{"formula": "TiO2 in its rutile form", "case": "(100) film clamped to the lattice of MoO2, space group C2, the ideal rutile cell's axes", "xc": "PBEsol", "remark": "the same calculation in r2SCAN+rVV10 missed its lab check; r2SCAN+rVV10 missed a lab check of how strain shifts anatase's soft mode; undoped rutile TiO2 comes out much too soft", "soft-mode frequency along a [cm-1]": 132, "soft-mode frequency along b [cm-1]": 129, "soft-mode frequency along c [cm-1]": 174, "soft-mode share of the ionic permittivity along a": 0.13, "soft-mode share of the ionic permittivity along b": 0.23, "soft-mode share of the ionic permittivity along c": 0.94}
{"formula": "Y-doped anatase TiO2 with 2 Y substituting for Ti and 1 oxygen vacancy per 8 formula units", "case": "lowest arrangement found, stress-free, space group P1, the ideal anatase cell's axes a ≤ b", "xc": "PBEsol", "remark": "the same calculation in r2SCAN+rVV10 missed its lab check; the anatase cell is probably only metastable; the anatase cell is partly reconstructed", "soft-mode frequency along a [cm-1]": 410, "soft-mode frequency along b [cm-1]": 128, "soft-mode frequency along c [cm-1]": 268, "soft-mode share of the ionic permittivity along a": 0.12, "soft-mode share of the ionic permittivity along b": 0.17, "soft-mode share of the ionic permittivity along c": 0.12}
{"formula": "Pb-doped anatase TiO2 with 1 Pb substituting for Ti and 1 oxygen vacancy per 12 formula units", "case": "lowest arrangement found, stress-free, space group P1, the ideal anatase cell's axes a ≤ b", "xc": "r²SCAN+rVV10", "remark": "this method missed its lab check; the anatase cell is partly reconstructed", "soft-mode frequency along a [cm-1]": 259, "soft-mode frequency along b [cm-1]": 264, "soft-mode frequency along c [cm-1]": 346, "soft-mode share of the ionic permittivity along a": 0.11, "soft-mode share of the ionic permittivity along b": 0.32, "soft-mode share of the ionic permittivity along c": 0.10}
{"formula": "Be-doped rock-salt MgO (2 Be replacing Mg in 16 formula units)", "case": "one quasi-random cell, (111) film clamped to the lattice of TiN, space group P1, pseudocubic axes a ≤ b ≤ c", "xc": "r²SCAN+rVV10", "remark": "this method missed its lab check; r2SCAN+rVV10 missed a lab check of how strain shifts anatase's soft mode", "soft-mode frequency along a [cm-1]": 418, "soft-mode frequency along b [cm-1]": 395, "soft-mode frequency along c [cm-1]": 390, "soft-mode share of the ionic permittivity along a": 0.12, "soft-mode share of the ionic permittivity along b": 0.12, "soft-mode share of the ionic permittivity along c": 0.21}
{"formula": "Ti-site co-substituted SrTiO3 perovskite (1 Mg + 1 W, 4-f.u. cell)", "case": "lowest arrangement found, stress-free, space group P-1, pseudocubic axes a ≤ b ≤ c", "xc": "PBEsol", "remark": "the same calculation in r2SCAN+rVV10 missed its lab check; omits the quantum motion that keeps real SrTiO3 non-polar", "soft-mode frequency along a [cm-1]": 59, "soft-mode frequency along b [cm-1]": 61, "soft-mode frequency along c [cm-1]": 61, "soft-mode share of the ionic permittivity along a": 0.83, "soft-mode share of the ionic permittivity along b": 0.74, "soft-mode share of the ionic permittivity along c": 0.22}
{"formula": "anatase TiO2:Hf (1 Hf_Ti per 8 f.u.)", "case": "(001) film at 0% biaxial strain, space group P-42m, the ideal anatase cell's axes a ≤ b", "xc": "LDA", "remark": "the same calculation in r2SCAN+rVV10 missed its lab check; r2SCAN+rVV10 missed a lab check of how strain shifts anatase's soft mode", "soft-mode frequency along a [cm-1]": 109, "soft-mode frequency along b [cm-1]": 109, "soft-mode frequency along c [cm-1]": 308, "soft-mode share of the ionic permittivity along a": 0.18, "soft-mode share of the ionic permittivity along b": 0.18, "soft-mode share of the ionic permittivity along c": 0.39}
{"formula": "Ba-substituted Ruddlesden-Popper Sr3Ti2O7 (1 Ba on Sr sites per 2 f.u.)", "case": "stress-free, space group Cmmm, the ideal Ruddlesden-Popper cell's axes a ≤ b", "xc": "r²SCAN+rVV10", "remark": "this method missed its lab check", "soft-mode frequency along a [cm-1]": 96, "soft-mode frequency along b [cm-1]": 96, "soft-mode frequency along c [cm-1]": 204, "soft-mode share of the ionic permittivity along a": 0.20, "soft-mode share of the ionic permittivity along b": 0.20, "soft-mode share of the ionic permittivity along c": 0.25}
{"formula": "perovskite SrTiO3 with 2 Al for Ti and 1 O vacancy in 8 formula units", "case": "lowest arrangement found, stress-free, space group Amm2, pseudocubic axes a ≤ b ≤ c", "xc": "PBEsol", "remark": "the same calculation in r2SCAN+rVV10 missed its lab check; the cell is polar, so this may be a frozen ferroelectric's response; omits the quantum motion that keeps real SrTiO3 non-polar", "soft-mode frequency along a [cm-1]": 137, "soft-mode frequency along b [cm-1]": 137, "soft-mode frequency along c [cm-1]": 24, "soft-mode share of the ionic permittivity along a": 0.24, "soft-mode share of the ionic permittivity along b": 0.24, "soft-mode share of the ionic permittivity along c": 0.99}
{"formula": "perovskite SrTiO3 with 2 Ga for Ti and 1 O vacancy in 8 formula units", "case": "lowest arrangement found, stress-free, space group Pmm2, pseudocubic axes a ≤ b ≤ c", "xc": "LDA", "remark": "the same calculation in r2SCAN+rVV10 missed its lab check; the cell is polar, so this may be a frozen ferroelectric's response; omits the quantum motion that keeps real SrTiO3 non-polar", "soft-mode frequency along a [cm-1]": 136, "soft-mode frequency along b [cm-1]": 129, "soft-mode frequency along c [cm-1]": 83, "soft-mode share of the ionic permittivity along a": 0.42, "soft-mode share of the ionic permittivity along b": 0.27, "soft-mode share of the ionic permittivity along c": 0.66}
{"formula": "rutile TiO2 with 2 Al for Ti and 1 O vacancy in 8 formula units", "case": "lowest arrangement found, stress-free, space group Cm, the ideal rutile cell's axes a ≤ b", "xc": "r²SCAN+rVV10", "remark": "this method missed its lab check; a lower form of the rutile cell exists; undoped rutile TiO2 comes out much too soft", "soft-mode frequency along a [cm-1]": 275, "soft-mode frequency along b [cm-1]": 275, "soft-mode frequency along c [cm-1]": 131, "soft-mode share of the ionic permittivity along a": 0.15, "soft-mode share of the ionic permittivity along b": 0.15, "soft-mode share of the ionic permittivity along c": 0.22}
{"formula": "Hf-substituted Ruddlesden-Popper Sr3Ti2O7 (1 Hf on Ti sites per 2 f.u.)", "case": "stress-free, space group C2, the ideal Ruddlesden-Popper cell's axes a ≤ b", "xc": "r²SCAN+rVV10", "remark": "this method missed its lab check; the cell is polar, so this may be a frozen ferroelectric's response", "soft-mode frequency along a [cm-1]": 63, "soft-mode frequency along b [cm-1]": 63, "soft-mode frequency along c [cm-1]": 214, "soft-mode share of the ionic permittivity along a": 0.21, "soft-mode share of the ionic permittivity along b": 0.19, "soft-mode share of the ionic permittivity along c": 0.22}
{"formula": "rutile-phase TiO2 containing 1 Mg in place of Ti and 1 vacant O site per 12 formula units", "case": "lowest arrangement found, stress-free, space group Pm, the ideal rutile cell's axes a ≤ b", "xc": "r²SCAN+rVV10", "remark": "this method missed its lab check; the cell is polar, so this may be a frozen ferroelectric's response; undoped rutile TiO2 comes out much too soft", "soft-mode frequency along a [cm-1]": 80, "soft-mode frequency along b [cm-1]": 80, "soft-mode frequency along c [cm-1]": 42, "soft-mode share of the ionic permittivity along a": 0.12, "soft-mode share of the ionic permittivity along b": 0.12, "soft-mode share of the ionic permittivity along c": 0.35}
{"formula": "anatase polymorph of TiO2 with 2 In and 1 W incorporated substitutionally at Ti sites for every 8 formula units", "case": "lowest arrangement found, stress-free, space group P1, the ideal anatase cell's axes a ≤ b", "xc": "r²SCAN+rVV10", "remark": "this method missed its lab check; the cell is polar, so this may be a frozen ferroelectric's response", "soft-mode frequency along a [cm-1]": 138, "soft-mode frequency along b [cm-1]": 41, "soft-mode frequency along c [cm-1]": 298, "soft-mode share of the ionic permittivity along a": 0.26, "soft-mode share of the ionic permittivity along b": 0.45, "soft-mode share of the ionic permittivity along c": 0.07}
{"formula": "rutile cell of 8 TiO2 formula units with 1 Ti replaced with Al and 1 H inserted interstitially", "case": "lowest arrangement found, (001) film at -2% biaxial strain, space group P1, the ideal rutile cell's axes a ≤ b", "xc": "r²SCAN+rVV10", "remark": "this method missed its lab check; r2SCAN+rVV10 missed a lab check of how strain shifts anatase's soft mode; undoped rutile TiO2 comes out much too soft", "soft-mode frequency along a [cm-1]": 55, "soft-mode frequency along b [cm-1]": 55, "soft-mode frequency along c [cm-1]": 110, "soft-mode share of the ionic permittivity along a": 0.23, "soft-mode share of the ionic permittivity along b": 0.26, "soft-mode share of the ionic permittivity along c": 0.14}
{"formula": "perovskite CaTiO3 with 1 Ge for Ti in 8 formula units", "case": "stress-free, space group P-1, pseudocubic axes a ≤ b ≤ c", "xc": "LDA", "remark": "the same calculation in r2SCAN+rVV10 missed its lab check", "soft-mode frequency along a [cm-1]": 105, "soft-mode frequency along b [cm-1]": 115, "soft-mode frequency along c [cm-1]": 107, "soft-mode share of the ionic permittivity along a": 0.17, "soft-mode share of the ionic permittivity along b": 0.20, "soft-mode share of the ionic permittivity along c": 0.12}
{"formula": "anatase TiO2 with 1 Hf for Ti in 16 formula units", "case": "stress-free, space group P-4m2, the ideal anatase cell's axes a ≤ b", "xc": "PBEsol", "remark": "the same calculation in r2SCAN+rVV10 missed its lab check", "soft-mode frequency along a [cm-1]": 106, "soft-mode frequency along b [cm-1]": 106, "soft-mode frequency along c [cm-1]": 315, "soft-mode share of the ionic permittivity along a": 0.13, "soft-mode share of the ionic permittivity along b": 0.13, "soft-mode share of the ionic permittivity along c": 0.55}
{"formula": "rutile TiO2 with 2 Bi for Ti and 1 O vacancy in 8 formula units", "case": "lowest arrangement found, stress-free, space group Cm, the ideal rutile cell's axes a ≤ b", "xc": "LDA", "remark": "the same calculation in r2SCAN+rVV10 missed its lab check; the cell is polar, so this may be a frozen ferroelectric's response; undoped rutile TiO2 comes out much too soft", "soft-mode frequency along a [cm-1]": 233, "soft-mode frequency along b [cm-1]": 233, "soft-mode frequency along c [cm-1]": 132, "soft-mode share of the ionic permittivity along a": 0.28, "soft-mode share of the ionic permittivity along b": 0.28, "soft-mode share of the ionic permittivity along c": 0.19}
{"formula": "a (111) superlattice of perovskite SrTiO3 and SrHfO3", "case": "1 and 3 cation planes in turn, stress-free, space group P21/c, pseudocubic axes a ≤ b ≤ c", "xc": "PBEsol", "remark": "the same calculation in r2SCAN+rVV10 missed its lab check; omits the quantum motion that keeps real SrTiO3 non-polar", "soft-mode frequency along a [cm-1]": 125, "soft-mode frequency along b [cm-1]": 97, "soft-mode frequency along c [cm-1]": 97, "soft-mode share of the ionic permittivity along a": 0.18, "soft-mode share of the ionic permittivity along b": 0.10, "soft-mode share of the ionic permittivity along c": 0.10}
{"formula": "rutile TiO2 with 1 Mg for Ti and 1 interstitial Mg in 16 formula units", "case": "lowest arrangement found, stress-free, space group Cm, the ideal rutile cell's axes a ≤ b", "xc": "PBEsol", "remark": "the same calculation in r2SCAN+rVV10 missed its lab check; the rutile cell can't hold a distortion that may lower it; undoped rutile TiO2 comes out much too soft", "soft-mode frequency along a [cm-1]": 124, "soft-mode frequency along b [cm-1]": 84, "soft-mode frequency along c [cm-1]": 179, "soft-mode share of the ionic permittivity along a": 0.12, "soft-mode share of the ionic permittivity along b": 0.20, "soft-mode share of the ionic permittivity along c": 0.10}
{"formula": "perovskite polymorph of BaCeO3", "case": "stress-free, space group Pnma, pseudocubic axes a ≤ b ≤ c", "xc": "LDA", "remark": "the same calculation in r2SCAN+rVV10 missed its lab check", "soft-mode frequency along a [cm-1]": 92, "soft-mode frequency along b [cm-1]": 113, "soft-mode frequency along c [cm-1]": 113, "soft-mode share of the ionic permittivity along a": 0.10, "soft-mode share of the ionic permittivity along b": 0.15, "soft-mode share of the ionic permittivity along c": 0.15}
{"formula": "(100)-oriented TiO2/SiO2 superlattice in the rutile structure", "case": "7 and 1 cation planes in turn, stress-free, space group P2/m, the ideal rutile cell's axes", "xc": "LDA", "remark": "the same calculation in r2SCAN+rVV10 missed its lab check; undoped rutile TiO2 comes out much too soft", "soft-mode frequency along a [cm-1]": 199, "soft-mode frequency along b [cm-1]": 175, "soft-mode frequency along c [cm-1]": 142, "soft-mode share of the ionic permittivity along a": 0.31, "soft-mode share of the ionic permittivity along b": 0.34, "soft-mode share of the ionic permittivity along c": 0.61}
{"formula": "perovskite SrTiO3 with 4 Sr replaced by Ca in a supercell of 8 formula units", "case": "one quasi-random cell, (001) film clamped to the lattice of LaNiO3, space group Pm, pseudocubic axes a ≤ b", "xc": "r²SCAN+rVV10", "remark": "this method missed its lab check; the perovskite cell's tilts and polarity may come from its cation order; for one orientation of the dopants; the cell is polar, so this may be a frozen ferroelectric's response; r2SCAN+rVV10 missed a lab check of how strain shifts anatase's soft mode; omits the quantum motion that keeps real SrTiO3 non-polar", "soft-mode frequency along a [cm-1]": 102, "soft-mode frequency along b [cm-1]": 41, "soft-mode frequency along c [cm-1]": 113, "soft-mode share of the ionic permittivity along a": 0.11, "soft-mode share of the ionic permittivity along b": 0.20, "soft-mode share of the ionic permittivity along c": 0.21}
{"formula": "rutile-phase TiO2 containing 2 Al in place of Ti and 1 vacant O site per 8 formula units", "case": "lowest arrangement found, (101) film clamped to the lattice of SnO2, space group P1, the ideal rutile cell's axes", "xc": "LDA", "remark": "the same calculation in r2SCAN+rVV10 missed its lab check; the cell is polar, so this may be a frozen ferroelectric's response; r2SCAN+rVV10 missed a lab check of how strain shifts anatase's soft mode; undoped rutile TiO2 comes out much too soft", "soft-mode frequency along a [cm-1]": 108, "soft-mode frequency along b [cm-1]": 108, "soft-mode frequency along c [cm-1]": 70, "soft-mode share of the ionic permittivity along a": 0.22, "soft-mode share of the ionic permittivity along b": 0.31, "soft-mode share of the ionic permittivity along c": 0.11}
{"formula": "rutile-phase TiO2 with 1 substitutional Si on the Ti sublattice per 8-formula-unit supercell", "case": "(101) film clamped to the lattice of RuO2, space group P-1, the ideal rutile cell's axes", "xc": "PBEsol", "remark": "the same calculation in r2SCAN+rVV10 missed its lab check; r2SCAN+rVV10 missed a lab check of how strain shifts anatase's soft mode; undoped rutile TiO2 comes out much too soft", "soft-mode frequency along a [cm-1]": 78, "soft-mode frequency along b [cm-1]": 78, "soft-mode frequency along c [cm-1]": 116, "soft-mode share of the ionic permittivity along a": 0.12, "soft-mode share of the ionic permittivity along b": 0.11, "soft-mode share of the ionic permittivity along c": 0.44}
{"formula": "perovskite SrTiO3 with 2 substitutional La_Sr and 1 V_Sr in 8 formula units", "case": "lowest arrangement found, stress-free, space group P-4m2, pseudocubic axes a ≤ b ≤ c", "xc": "r²SCAN+rVV10", "remark": "this method missed its lab check; omits the quantum motion that keeps real SrTiO3 non-polar", "soft-mode frequency along a [cm-1]": 32, "soft-mode frequency along b [cm-1]": 32, "soft-mode frequency along c [cm-1]": 55, "soft-mode share of the ionic permittivity along a": 0.24, "soft-mode share of the ionic permittivity along b": 0.24, "soft-mode share of the ionic permittivity along c": 0.50}
{"formula": "Ruddlesden-Popper Ca2TiO4", "case": "(001) film at +2% biaxial strain, space group P42/ncm, the ideal Ruddlesden-Popper cell's axes a ≤ b", "xc": "LDA", "remark": "the same calculation in r2SCAN+rVV10 missed its lab check; r2SCAN+rVV10 missed a lab check of how strain shifts anatase's soft mode", "soft-mode frequency along a [cm-1]": 88, "soft-mode frequency along b [cm-1]": 88, "soft-mode frequency along c [cm-1]": 191, "soft-mode share of the ionic permittivity along a": 0.20, "soft-mode share of the ionic permittivity along b": 0.20, "soft-mode share of the ionic permittivity along c": 0.15}
{"formula": "coherent periodic TiO2/SiO2 multilayer in the anatase structure with (001)-oriented layers", "case": "2 and 2 cation planes in turn, stress-free, space group P21/m, the ideal anatase cell's axes a ≤ b", "xc": "r²SCAN+rVV10", "remark": "this method missed its lab check", "soft-mode frequency along a [cm-1]": 423, "soft-mode frequency along b [cm-1]": 426, "soft-mode frequency along c [cm-1]": 502, "soft-mode share of the ionic permittivity along a": 0.23, "soft-mode share of the ionic permittivity along b": 0.56, "soft-mode share of the ionic permittivity along c": 0.73}
{"formula": "SrTiO3 in the perovskite structure with 1 vacant Sr site and 1 vacant O site for every 8 formula units", "case": "lowest arrangement found, stress-free, space group Cm, pseudocubic axes a ≤ b ≤ c", "xc": "r²SCAN+rVV10", "remark": "this method missed its lab check; functionals disagree on whether it's polar; the cell is polar, so this may be a frozen ferroelectric's response; omits the quantum motion that keeps real SrTiO3 non-polar", "soft-mode frequency along a [cm-1]": 196, "soft-mode frequency along b [cm-1]": 196, "soft-mode frequency along c [cm-1]": 89, "soft-mode share of the ionic permittivity along a": 0.19, "soft-mode share of the ionic permittivity along b": 0.19, "soft-mode share of the ionic permittivity along c": 0.81}
{"formula": "rutile TiO2 with 1 B for Ti and 1 F for O in 8 formula units", "case": "lowest arrangement found, stress-free, space group P1, the ideal rutile cell's axes a ≤ b", "xc": "r²SCAN+rVV10", "remark": "this method missed its lab check; the cell is polar, so this may be a frozen ferroelectric's response; undoped rutile TiO2 comes out much too soft", "soft-mode frequency along a [cm-1]": 84, "soft-mode frequency along b [cm-1]": 134, "soft-mode frequency along c [cm-1]": 148, "soft-mode share of the ionic permittivity along a": 0.16, "soft-mode share of the ionic permittivity along b": 0.26, "soft-mode share of the ionic permittivity along c": 0.27}
{"formula": "perovskite SrTiO3 with 3 Sr replaced by Ba in a supercell of 4 formula units", "case": "lowest arrangement found, (110) film at +2% biaxial strain, space group Pm, pseudocubic axes a ≤ b", "xc": "LDA", "remark": "the same calculation in r2SCAN+rVV10 missed its lab check; for one orientation of the dopants; the cell is polar, so this may be a frozen ferroelectric's response; r2SCAN+rVV10 missed a lab check of how strain shifts anatase's soft mode; omits the quantum motion that keeps real SrTiO3 non-polar", "soft-mode frequency along a [cm-1]": 146, "soft-mode frequency along b [cm-1]": 146, "soft-mode frequency along c [cm-1]": 160, "soft-mode share of the ionic permittivity along a": 0.12, "soft-mode share of the ionic permittivity along b": 0.12, "soft-mode share of the ionic permittivity along c": 0.20}
{"formula": "anatase TiO2 with 3 Ce for Ti in 8 formula units", "case": "one quasi-random cell, stress-free, space group P1, the ideal anatase cell's axes a ≤ b", "xc": "PBEsol", "remark": "the same calculation in r2SCAN+rVV10 missed its lab check; the anatase cell is probably only metastable; the anatase cell is partly reconstructed; functionals give different forms of the anatase cell; functionals disagree on how polar it is", "soft-mode frequency along a [cm-1]": 410, "soft-mode frequency along b [cm-1]": 418, "soft-mode frequency along c [cm-1]": 143, "soft-mode share of the ionic permittivity along a": 0.14, "soft-mode share of the ionic permittivity along b": 0.17, "soft-mode share of the ionic permittivity along c": 0.11}
{"formula": "NaCl-type MgO", "case": "(001) film at -2% biaxial strain, space group I4/mmm, pseudocubic axes a ≤ b", "xc": "r²SCAN+rVV10", "remark": "this method missed its lab check; r2SCAN+rVV10 missed a lab check of how strain shifts anatase's soft mode", "soft-mode frequency along a [cm-1]": 479, "soft-mode frequency along b [cm-1]": 479, "soft-mode frequency along c [cm-1]": 362, "soft-mode share of the ionic permittivity along a": 1, "soft-mode share of the ionic permittivity along b": 1, "soft-mode share of the ionic permittivity along c": 1}